Simulation summary

## wurtzite CdTe, +2.4% [11-20]/[1-100] shear strain
rSCAN results
electron effective mass m*: 0.09 m₀
experimental value: unstrained CdTe (zincblende, F-43m): electron mass = 0.11 m_e (300 K)

## orthorhombic KAsTi<sub>2</sub>O<sub>6</sub> (Amm2), at 6 GPa
WC results
remark: doubtful
electron effective mass m*: 0.95 m₀

## tetragonal LiCd<sub>2</sub>InSe<sub>4</sub> (I-42m)
DFT (r2SCAN) results
electron effective mass m*: 0.17 m₀

## PbSnO3 (Pm-3m), on the lattice of PbTiO3
DFT-PBEsol results
electron effective mass m*: 0.31 m₀

## RbIrS2 (P-3m1)
WC results
electron effective mass m*: 0.42 m₀

## monoclinic Si<sub>2</sub>C<sub>3</sub> (C2/m)
GFN1-xTB (tight binding) results
electron effective mass m*: 0.77 m₀

## tetragonal AgAlGeS<sub>4</sub> (I-4)
hybrid DFT (HSE06) results
remark: doubtful
electron effective mass m*: 0.84 m₀

## C4Cl3CoO4Ge (R3)
HSE06+D3 results
electron effective mass m*: 2.75 m₀

## monoclinic benzene (C6H6) (P21/c), at 1 GPa
rVV10 results
electron effective mass m*: 1.25 m₀

## orthorhombic Lu<sub>2</sub>S<sub>2</sub>Te (Immm)
DFT-PBEsol results
remark: doubtful
electron effective mass m*: 0.55 m₀

## monoclinic Cd<sub>3</sub>BeS<sub>2</sub>Te<sub>2</sub> (Pm)
DFT-PBEsol results
electron effective mass m*: 0.12 m₀

## BTe3O3F15 (P63/m), +3% biaxial strain in the (0001) plane, other dimensions held
PBEsol+D3(BJ) results
electron effective mass m*: 2.01 m₀